DFT results

HgP2 [No. 186]
functional: optB86b-vdW
formation energy: 0.03 eV/atom

NaFeCoAs2 [P4/nmm]
functional: DFT-r2SCAN
formation energy: -0.25 eV/atom

Rb2ZnS2 [No. 72]
functional: DFT-r2SCAN
formation energy: -1.25 eV/atom

delta-zirconium dihydride [No. 225]
functional: DFT-r2SCAN
formation energy: -0.62 eV/atom
measured: ZrH2 (I4/mmm): formation enthalpy -169 kJ/mol (single crystal, 298 K)

Mo3TeS3 [No. 148]
functional: r²SCAN+rVV10
formation energy: -0.68 eV/atom

Sc2VWC4 [No. 187]
functional: DFT-r2SCAN
formation energy: -0.58 eV/atom

HfW2O6 [No. 136]
functional: DFT-r2SCAN
formation energy: -2.50 eV/atom

Hf4Al3 [No. 191], no spin
functional: DFT-r2SCAN
formation energy: -0.45 eV/atom

Li3PS4 [Pmn21]
functional: DFT-HSE06
formation energy: -1.04 eV/atom

Li8Fe3N6 [Cc]
functional: DFT-r2SCAN
formation energy: -0.51 eV/atom

nickel trifluoride [No. 88]
functional: r²SCAN+U
formation energy: -1.82 eV/atom

ScTi3O6 [No. 199]
functional: r²SCAN+U+rVV10
formation energy: -3.33 eV/atom

Zn2FeO4 [C2/c]
functional: r²SCAN+U
formation energy: -1.52 eV/atom

LiSn3SbTe5 [No. 160]
functional: r²SCAN+rVV10
formation energy: -0.36 eV/atom

ThSCl2 [Pnma], no spin
functional: r²SCAN+D4
formation energy: -2.34 eV/atom

SmPdGa3 [No. 107]
functional: DFT-PBE
formation energy: -0.69 eV/atom